compound & symmetry & method & zz component of the Ba electric-field-gradient tensor in its principal axis system [×10²¹ V/m²] & η$_Q$(Ba) & Ba quadrupolar coupling constant C$_Q$ (absolute value) [MHz] & highest nuclear quadrupole resonance frequency of barium [MHz] & zz component of the La electric-field-gradient tensor in its principal axis system [×10²¹ V/m²] & η$_Q$(La) \\
\hline
BaLaAuTeSe$_2$ & Cmcm & r²SCAN+rVV10 & -4.03 & 0.20 & 23.0 & 11.6 & 3.68 & 0.59 \\